amorphous InZnO_x (In/Zn = 1/3), Zn atom (bonded to 4 O; 3.43 Å from the defect) at an O vacancy (charge 0; the missing O was bonded to 2 In and 1 Zn; nearest metals In at 2.0 Å, In at 2.1 Å, Zn at 2.6 Å, Zn at 2.8 Å and Zn at 3.4 Å) by LAK on r2SCAN geometries (remark: such values missed their lab check; a learned potential made the glass; it may ionize in a larger cell) → ⁶⁷Zn quadrupole coupling C_Q (eQV_zz/h) -21.8 MHz
threefold-coordinated Si atom with one dangling bond and three O neighbours, near the interface between SiO₂ and Si₀.₅Ge₀.₅(001) strained to the Si lattice, 3.6 Å into the amorphous SiO2 from interface 2, total charge 0, reaction: Si-Cl + H2O → Si-OH + HCl by r²SCAN (remark: one path at one site in one model; the reactants have a lower arrangement; not checked against measurements) → reactant-state energy measured from the neutral passivated site and a gas-phase H₂O molecule at infinite separation -0.14 eV